Calculated properties

Within GGA-PBEsol, Ag2ZnSnTe4 in Aem2, orthorhombic is found to have a calculated density of 6.022 g/cm^3, an average distance from each atom to its closest neighbor of 2.663 Å, an a-axis lattice constant of 8.931 Å, a length of lattice vector b of 9.013 Å and a c-axis lattice parameter of 12.47 Å.